DFT (PBEsol) gives sulvanite Cu3NbS4 (P-43m) an average fractional linewidth Γ/ω at T = 300 K from the phonon BTE with PBEsol force constants of 2.1 %, a lowest directional κL at 300 K from the PBEsol phonon Boltzmann transport equation of 5.33 W/m·K, a lattice thermal conductivity anisotropy κ_max/κ_min at 300 K (PBEsol, BTE) of 1.00, a κL in the highest-conductivity direction (BTE, PBEsol, 300 K) of 5.33 W/m·K, a mean free path at which the normalised cumulative κph reaches 0.5 at 300 K in PBEsol BTE calculations of 54.5 nm and an average lattice thermal conductivity of the isotopically pure crystal at 300 K (BTE, PBEsol) of 5.38 W/m·K.
DFT (PBEsol) gives omeiite (OsAs2) (Pnnm) an average fractional linewidth Γ/ω at T = 300 K from the phonon BTE with PBEsol force constants of 0.4 %, a lowest directional lattice thermal conductivity at 300 K (PBEsol) of 29.80 W/m·K, a lattice thermal conductivity anisotropy ratio (max/min) at 300 K in PBEsol of 1.1, a κL in the highest-conductivity direction (BTE, PBEsol, 300 K) of 32.41 W/m·K, a mean free path at which the normalised cumulative κph reaches 0.5 at 300 K in PBEsol BTE calculations of 81.3 nm and an average lattice thermal conductivity of the isotopically pure crystal at 300 K (BTE, PBEsol) of 31.75 W/m·K.